Computed values

| Crystal | Case | Functional | Remark | Deformation energy of the surface [eV] | Deformation energy of the adsorbate [eV] | Interaction energy of the deformed adsorbate and surface [eV] | Nonlocal dispersion term of the adsorption energy [eV] | Zero-point energy change on adsorption [eV] | Highest harmonic wavenumber of the adsorbate [cm-1] |
|---|---|---|---|---|---|---|---|---|---|
| NO adsorbate on OH/NH-terminated β-Si3N4(0001) (6.0 OH nm⁻², 6.0 NH nm⁻²) | adsorbed as the whole molecule, 0.67 per square nanometre | r2SCAN+rVV10 | the surface is metastable, as it has a lower form | 0.01 | 0.00 | -0.24 | -0.11 | 0.03 | 1960 |